DFT results

HSE06-D3(BJ)//r2SCAN+rVV10 run on NH₂/H-terminated AlN(101̄0), with one NH₂ per surface Al and one H per surface N, reaction N-H* + Hf(NMe2)4 → N-Hf(NMe2)3* + HNMe2 (first ligand exchange), in-plane supercell area 0.93 nm² (remark: not checked against measurements) finished: adsorption energy before reaction (negative if bound) = -1.14 eV, reaction energy (from the separated reactants to the separated products) = -0.95 eV, reaction energy (from the separated reactants to the separated products, at the best site found) = -1.07 eV, reaction energy (from the separated reactants to the adsorbed products, before desorption) = -1.25 eV, desorption energy of the gaseous product = 0.30 eV
DFT (PBEsol) run on interstitial F in the Σ11 (113)[11̄0] symmetric tilt GB of CaF2-structured NiSi₂, one solute per 0.72 nm² of boundary area (remark: not checked against measurements) finished: segregation energy from an interstitial site in bulk NiSi2 (negative if bound) (most stable site) = -1.95 eV
ωB97M-V/SMD//B3LYP-D4 run on the aqueous cleavage of the Si-O bond of Si(CH3)3-OH (a cluster model of a low-k organosilicate) by HF2⁻, 3 further explicit waters, etchant at 1 mol/L, direct path with no adduct (remark: this method missed its lab check; the change with temperature is unreliable) finished: Gibbs energy barrier at 80 °C (largest rise from the reactants or any minimum reached first) = 86.5 kJ/mol, log10 of the Eyring rate per bond in s⁻¹ (80 °C, 1 mol/L of etchant) = 0.1
r2SCAN+rVV10 run on pristine Mo(110), Si atom (bonded to N and 3 C) of intact adsorbed SiMe3(NEt2), surface coverage 0.89 nm⁻² finished: bond length Si-N = 1.82 Å, shortest bond length Si-C = 1.86 Å, longest bond length Si-C = 1.88 Å, height above the adsorbate-free surface's top heavy atom = 3.7 Å
r2SCAN meta-GGA run on TiB2 in P6/mmm, Co on Ti's site finished: Bader charge of Co = 0.70 e, magnetic moment of Co = 1.96 μB, relaxation volume = -1.1 Å³, shortest Co-B distance = 2.37 Å, shortest Co-Ti distance = 3.02 Å
HSE06 on r2SCAN geometries run on amorphous indium zinc oxide with an atomic In:Zn ratio of 1:3, metal with a share of the trapped electrons at interstitial H (charge -1; with two electrons trapped on metals) (remark: such values missed their lab check; a learned potential made the glass; most sites may ionize in a larger cell; some sites include a lasting rearrangement of the glass; most sites are probably less stable than at charge +1) finished: size of the quadrupole coupling C_Q of ⁶⁷Zn (mean over 9 sites where that is Zn) = 20.4 MHz, size of the quadrupole coupling C_Q of ⁶⁷Zn (lowest of 9 sites where that is Zn) = 11.7 MHz, size of the quadrupole coupling C_Q of ⁶⁷Zn (highest of 9 sites where that is Zn) = 35.3 MHz, scatter (1σ) of the size of the quadrupole coupling C_Q of ⁶⁷Zn (over 9 sites where that is Zn) = 7.9 MHz
ωB97X-D3(BJ) run on product complex of the gas-phase protolysis Mo(CH2CHCH2)Cp(CO)2 + CH3OH → Mo(CH2CHCH2)(CH3O)(CO)2 + CpH, multiplicity = 1 finished: Mo-C distance (bond that the reaction breaks) = 2.25 Å, Mo-C Mayer bond order (bond that the reaction breaks) = 2.47, H-O distance (bond that the reaction breaks) = 2.16 Å, H-O Mayer bond order (bond that the reaction breaks) = 0.00, Mo-O distance (bond that the reaction forms) = 2.13 Å, Mo-O Mayer bond order (bond that the reaction forms) = 0.69
optB88-vdW//rev-vdW-DF2 run on ZrZn₂₂ in Fd3̄m (remark: not checked against measurements) finished: harmonic free energy of formation at 200 °C = -0.058 eV/atom, harmonic free energy of formation at 300 °C = -0.058 eV/atom, harmonic free energy of formation at 400 °C = -0.057 eV/atom
r2SCAN-D4//ωB97X-D3(BJ) run on the gas-phase silylation SiH2Cl2 + SiHCl3 → SiHCl2SiCl3 + H2 (remark: not checked against measurements) finished: reaction enthalpy at 298 K = 9.5 kJ/mol
DFT (PBEsol) run on ruthenium (Ru), Pt on a lattice site (PtRu) (remark: this method missed its lab check) finished: relaxation volume = 1.5 Å³, slope of the formation energy with tensile biaxial strain in the (001) plane = -39 meV/%, slope of the formation energy with tensile strain under uniaxial stress along [100] = -14 meV/%
r2SCAN+rVV10 run on non-crystalline Sc₂O₃, reaction Sc-O + H2O → Sc-OH + H-O of one molecule with one Sc-O bond, for one 2.31 Å bond chosen as representative, with 7 O around the Sc under attack and 4 Sc around the leaving O, at 90°, 100° and 132° to the bond (remark: a learned potential made the glass; other bonds change too) finished: zero-point correction to the energy of the molecule beside the bond before it reacts (relative to the free gas and the empty glass) = 0.04 eV, zero-point correction to the reaction energy (from the free gas and the empty glass) = 0.16 eV
r2SCAN+rVV10 run on freestanding (101)-oriented monoclinic ZrO₂ (P21/c) thin film with a thickness of 7 cation layers, no adsorbates (remark: not checked against measurements) finished: spacing between cation layers 1 and 2 (counted from the surface, mean of both faces) = 1.246 Å, spacing between cation layers 2 and 3 (counted from the surface, mean of both faces) = 1.978 Å, spacing between cation layers 3 and 4 (counted from the surface, mean of both faces) = 1.659 Å
r2SCAN meta-GGA run on amorphous InGaZnO₄ (a-InGaZnO₄), O atom (bonded to 1 In, 1 Ga and 1 Zn; 3.85 Å from the defect) at interstitial H (charge -1; as a hydroxyl; nearest metals Zn at 2.3 Å, In at 2.4 Å, Zn at 2.4 Å, Zn at 2.5 Å and Zn at 2.8 Å) (remark: not checked against measurements; a learned potential made the glass; it may ionize in a larger cell; metals trap two of the electrons, and in HSE06 such forms are almost never as stable as charge +1; includes a lasting rearrangement of the glass; without the cell's charged background, about 0.2 eV higher per unit of positive charge; with the core hole its sign may differ) finished: initial-state O 1s binding-energy shift (relative to its element's mean in the defect-free film) = -0.01 eV, initial-state O 1s binding-energy shift (relative to the same atom without the defect) = 0.27 eV
HSE06-D3(BJ)//r2SCAN+rVV10 run on amorphous Si₃N₄ with 4.3 NH₂ and 4.3 NH per 100 Å² of surface, HfCl4 adsorbed on a full inhibitor layer of benzotriazole (bound by benzotriazole + NH2* → C6H4N3* + NH3; 3.4 per nm²), in-plane cell area 1.16 nm² (remark: not checked against measurements; one patch of a glass that a learned potential made; the slab has a lower form) finished: molecular adsorption energy (negative if bound) = -0.77 eV
r2SCAN meta-GGA run on [12̄10]-tilt (101̄5) symmetric grain boundary in hexagonal close-packed zirconium (remark: not checked against measurements) finished: work of cleaving the perfect crystal on the boundary's planes = 3.70 J/m²
r2SCAN + spin-orbit coupling + Boltzmann transport with a constant mean free path run on cesium graphite (CsC₈) in P6/mmm, r2SCAN-relaxed structure (remark: the same calculation in r2SCAN missed its lab check; so anisotropic that a polycrystal's value can lie far from the mean) finished: apparent carrier density from the size of the mean Hall coefficient at 295 K = 1.22 ×10²² cm⁻³, Hall mobility at 295 K per nm of mean free path = 2.31 cm²/(V s)
binary-encounter-Bethe (BEB) theory on Hartree-Fock orbitals with an ωB97M-V threshold run on gaseous WFCl, name: chlorofluorotungsten (remark: not checked against measurements; its ionization threshold is unsure; Hartree-Fock's electronic state may differ from DFT's; a ground state's spin is unsure) finished: total electron-impact ionization cross section at 70 eV = 8.45 Å², total electron-impact ionization cross section at 100 eV = 8.30 Å², total electron-impact ionization cross section at 200 eV = 6.74 Å², total electron-impact ionization cross section at 500 eV = 4.06 Å², total electron-impact ionization cross section at 1000 eV = 2.49 Å²
r2SCAN+rVV10 run on Cu adatom on free-standing DV-graphene with 4 rim C atoms exchanged for O, in its adsorbed configuration (remark: this method missed its lab check) finished: distance from the sheet's mid-plane = 2.14 Å
r2SCAN meta-GGA run on scandium trialuminide (Al₃Sc) in Pm3̄m, substrate-free layer, 1.3 nm thick, parallel to the (110) plane, 9-layer slab, Al-terminated on both sides finished: relaxed interlayer spacing (layers 1 and 2 from the top) = 1.294 Å, relaxed interlayer spacing (layers 2 and 3 from the top) = 1.518 Å, relaxed interlayer spacing (layers 3 and 4 from the top) = 1.461 Å
r2SCAN meta-GGA run on atomic Al(ads) on the Al-terminated (100) plane of CsCl-type ScAl, most stable bulk-truncated termination (remark: not checked against measurements) finished: effective formation energy (against the bulk, stoichiometric crystal at 300 °C) = 1.13 eV
ωB97M-V//r2SCAN+rVV10 run on fluorinated In₂O₃(111) surface of the bixbyite phase at a F coverage of 3.4 nm⁻², reaction In(OCH3)3* → In vacancy + In(OCH3)3(g) at a top In atom (originally bonded to 3 O and 3 F), 1.78 nm² slab cell (remark: not checked against measurements) finished: desorption energy of the etch product = 7.48 eV
r2SCAN+rVV10 on rescaled r2SCAN geometries run on TiAlN2 in I41/amd, O trapped at a vacancy of Al, O next to 2 Al and 3 Ti and 1 N, host N displaced off the lattice sites, including the vacancy's formation, O taken from H2O with release of H2, removed Al referred to the pure element (remark: not checked against measurements; a site further from the vacancy may bind it more) finished: solution energy (without zero-point energy) = 4.17 eV, solution energy (with zero-point energy from r2SCAN) = 3.96 eV
optB88-vdW on rev-vdW-DF2 geometries run on bare Cu(111), ordered monolayer of the phosphonic acid C4H11O3P (R-PO(OH)2 → RPO3* + H2, R = butyl), 3.64 molecules per nm², 1 per cell (remark: not checked against measurements) finished: reaction energy per molecule (from the uncoated surface and the gas, negative if favourable) = -0.80 eV
ωB97X-D3(BJ) run on gaseous Te(iPr)Cl, name: chloro(isopropyl)tellurium finished: zero-point energy = 2.599 eV